Simulation summary

At the r²SCAN level, a (100)-oriented Y2Co3Al9 surface [Cmcm] (no spin) shows a work function of 4.03 eV.

According to r²SCAN, a (110)-oriented BaPt2As2 surface [I4/mmm] has a work function of 3.44 eV.

At the r²SCAN level, a (110)-oriented Pd7Zn surface [Fm-3m] shows a work function of 4.76 eV.

At the r²SCAN level, a (10-12)-oriented C14 Laves phase ZrFe2 surface shows a work function of 3.50 eV.